{"compound": "individual Al ad-atom on Al(111) whose topmost layer has one in four atoms replaced by Ga", "method": "RPBE", "remark": "the same calculation in r2SCAN+rVV10 missed its lab check on metal adatoms; the added element's arrangement is assumed", "adatom binding energy relative to the free atom (negative = bound) [eV]": -2.482}
{"compound": "B4 ZnO", "system": "Ru substitutional on Zn, spin magnetic moments of 4 and 5 μB in charge states +2 and +1, respectively, metastable in charge state +2", "method": "HSE06 hybrid DFT", "remark": "a lower electronic state was found; such values missed their lab check", "relaxation energy in charge state +2, from the equilibrium geometry of charge state +1 [eV]": 1.56}
{"compound": "HfO2", "space_group": "Pca21", "system": "C on O's site next to Y on Hf's site, charge 0, spin 1/2, on the O site with 4 Hf at a mean 2.18 Å, about C1 symmetry, nucleus: O with 1 C at 1.44 Å and 4 Hf at 2.16 to 2.74 Å, 1.44 Å from the atom with the most spin", "method": "PBEsol on HSE06 geometries", "remark": "the electron may be partly the host's own", "¹⁷O A_iso [MHz]": -4.27, "anisotropic ¹⁷O hyperfine coupling constant b (A∥ = a + 2b) [MHz]": -17.8, "¹⁷O quadrupole coupling constant [MHz]": -7.22, "Voronoi spin population of the atom [electrons]": 0.107}
{"compound": "a Si dangling bond (backed by two Si and one O) with As in place of the Si near the interface of Al2O3 on Si(001)", "system": "0.6 Å into the Si from interface 2, the lower (001) face of Si against Al2O3", "method": "HISS", "remark": "one site in one model; not checked against measurements", "passivation reaction energy (negative if exothermic) exchanging atoms with grey As and Si (Fermi level at mid-gap of Si) [eV]": -0.95}
{"compound": "SiO2 on the polar faces of GaN", "system": "N atom (bonded to 4 Ga at 1.89 to 2.01 Å; 2.8 Å from the defect's centre; 1.4 Å into the GaN from the interface at the Ga face (0001) of GaN) at an O vacancy with added F (charge 0; spin moment 1 μB; 1.0 Å into the amorphous SiO2 from the interface at the Ga face (0001) of GaN) in a stack", "method": "r²SCAN ΔSCF on HSE06 geometries", "remark": "atoms' shifts narrowly missed their lab check; one small model of the interface; the mean of any spin-split line", "N 1s binding energy shift with respect to the same atom without the defect [eV]": 0.18}
{"compound": "wurtzite AlN", "space_group": "#186", "system": "Pd substitutional on Al, charge +1, spin 1, about C3v symmetry, nucleus: N with 3 Al at 1.93 to 1.94 Å and 1 Pd at 2.00 Å, 2.0 Å from the atom with the most spin", "method": "PBEsol on HSE06 geometries", "¹⁴N isotropic hyperfine coupling constant [MHz]": 0.49, "¹⁴N dipolar HFCC A_dip (A∥ = A_iso + 2A_dip) [MHz]": -1.03, "¹⁴N nuclear quadrupole coupling constant [MHz]": 4.43, "Voronoi spin population of the atom [electrons]": 0.041}
{"compound": "diamond cubic Si", "system": "complex formed by a substitutional Sb dopant and a substitutional Te dopant, net magnetization 0 μB (q = +3), 1 μB (q = +2)", "method": "HISS", "remark": "the pair isn't bound at some charges; such values missed their lab check", "relaxation energy in charge state +3, from the equilibrium geometry of charge state +2 [eV]": 0.27, "Huang–Rhys S of the final charge state +3 after a vertical transition at the geometry of charge state +2": 14, "effective phonon frequency ħΩ for charge state +3 in the +3/+2 configuration coordinate diagram [meV]": 18, "relaxation energy in charge state +2, from the equilibrium geometry of charge state +3 [eV]": 0.22, "Huang–Rhys S of the final charge state +2 after a vertical transition at the geometry of charge state +3": 16, "effective phonon frequency ħΩ for charge state +2 in the +3/+2 configuration coordinate diagram [meV]": 14}
{"compound": "interstitial H in non-crystalline Sn-Zn oxide of metal ratio Sn:Zn = 1:1", "system": "realization no. 4 of the 155-atom cell, electron chemical potential at the CBM, atomic reference ½H2", "method": "r2SCAN meta-GGA", "remark": "a learned potential made the glass; the activation energy is too high, to judge by measurements on In-Ga-Zn oxides", "formation plus migration energy for long-range diffusion, from the lowest-energy site, charge state +1 [eV]": -0.22}
{"compound": "a-InGaO (In:Ga = 2:1)", "system": "O atom (bonded to 3 In; 2.92 Å from the defect) at interstitial H (charge -1; as H on metal; nearest metals Ga at 1.6 Å, In at 2.3 Å, In at 2.9 Å, In at 3.5 Å and In at 3.6 Å)", "method": "HSE06 on r²SCAN geometries", "remark": "such values missed their lab check; a learned potential made the glass; usually not the lowest form at this charge; includes a lasting rearrangement of the glass", "¹⁷O quadrupolar coupling constant C_Q [MHz]": 4.38}
{"compound": "the gas-phase dissociative ionization e⁻ + Mg(OH)(Me-amd) → Mg(Me-amd) + OH⁺ + 2 e⁻", "system": "Me-amd: N,N'-dimethylacetamidinato", "method": "PBE0-D3(BJ)//ωB97X-D3(BJ)", "remark": "not checked against measurements", "0 K thermochemical limit for the reaction [eV]": 17.61}
{"compound": "Ti grain-boundary diffusion in fcc Cu along the Σ5 (210)[001] symmetric tilt boundary", "method": "r2SCAN meta-GGA", "remark": "this method missed its lab check; may depend on the cell's width", "migration energy of the substitutional titanium–copper vacancy complex along [1-20] [eV]": 1.66}
{"compound": "zincblende AlN with 4.17% Sb cation substitution", "system": "fully relaxed, single Al46Sb2N48 SQS", "method": "r2SCAN meta-GGA", "remark": "not checked against measurements", "ΔE relative to wurtzite [meV per formula unit]": 52.1}